Calculated properties

HSE06 hybrid DFT predicts that Sc on Mg's site next to interstitial H in MgO (Fm-3m) (charge +1, spin 1/2, about C3v symmetry, nucleus: Mg with 6 O at 2.06 to 2.14 Å, 3.62 Å from the atom with the most spin, mean of 6 alike) (remark: this charge is never the stable one; the isotropic part lacks core polarization) has a ²⁵Mg isotropic hyperfine coupling constant of -0.73 MHz and an axial component b of the ²⁵Mg hyperfine tensor (A∥ = A_iso + 2b) of -0.14 MHz.